Calculations on ordered Mg$_{1.5}$Zn$_{0.5}$Au in P$\bar{3}$m1 with DFT-r2SCAN yield a ratio of the two largest principal plasma energies (smaller/larger) of 1, a solar absorptance α$_{s}$ (flat surface) of 14 %, a luminous transmittance in daylight (10 nm film) of 22 %, a plasmonic quality factor −ε$_{1}$/ε$_{2}$ at 633 nm of 2.11, a R(633 nm) of 86 % and a reflectivity difference ΔR between polarisations at λ = 633 nm of 2 points.